First-principles data

DFT (PBEsol) run on hexagonal Ni₃SrSi₂ [P6₃/mmc], neutral Sr vacancy (V_Sr), 36-atom cell finished: density of states within about 0.4 eV of the Fermi energy = 0.513 states/eV per atom